* Ti5C3Si2 in R-3m: r2SCAN meta-GGA N(E) within ~0.4 eV of EF 0.324 states/eV per atom
* LaSc₂NO₂ in P3̄m1, trigonal: HSE06 hybrid DFT N(E) within ~0.4 eV of EF 0.180 states/eV per atom
* Sc₅Si₃ in P6₃/mcm, hexagonal: DFT-LDA N(E) within ~0.4 eV of EF 0.730 states/eV per atom
* NbVSb4 in Cm: optB88-vdW N(E) within ~0.4 eV of EF 0.358 states/eV per atom
* Mo3VS4Se4 in Imm2: HSE06 hybrid DFT N(E) within ~0.4 eV of EF 0.217 states/eV per atom
* Hf₂Mo₄CN₅ in C2, monoclinic, neutral Mo antisite on the Hf site, 36-site supercell: HISS N(E) within ~0.4 eV of EF 0.255 states/eV per atom
* TiRuIrSn in I4̄m2, tetragonal, Bi incorporated on the Sn sublattice, on 1 of 8 sublattice sites: DFT (PBEsol) N(E) within ~0.4 eV of EF 0.382 states/eV per atom
* Al₄Hf₂ZrC₆ in R3m, rhombohedral: r2SCAN meta-GGA N(E) within ~0.4 eV of EF 0.119 states/eV per atom
* SrAu₃Zn₂ in P6/mmm, hexagonal, Ga incorporated on the Zn sublattice, on 1 of 12 sublattice sites: DFT (PBEsol) N(E) within ~0.4 eV of EF 0.403 states/eV per atom
* NiAs-type scandium monotelluride in P6₃/mmc, hexagonal, Pb incorporated on the Sc sublattice, on 1 of 24 sublattice sites: r2SCAN meta-GGA N(E) within ~0.4 eV of EF 0.760 states/eV per atom
* Mg₂TaPd₉ in P4/mmm, tetragonal, neutral H interstitial defect, 24-site supercell: r2SCAN-L N(E) within ~0.4 eV of EF 0.628 states/eV per atom
* Ti₂Co₃NiSi₃Ge in P1, triclinic: r2SCAN+rVV10 N(E) within ~0.4 eV of EF 0.631 states/eV per atom, E_mix (ref. Ti₂Co₃NiSi₄ and Ti₂Co₃NiGe₄, both C222) 1.290 meV/atom